r2SCAN gives tetragonal Mo3Al4 (I4/mmm, No. 139) (lattice parameters set to Fe3Al4 values) a bulk modulus of 297 GPa.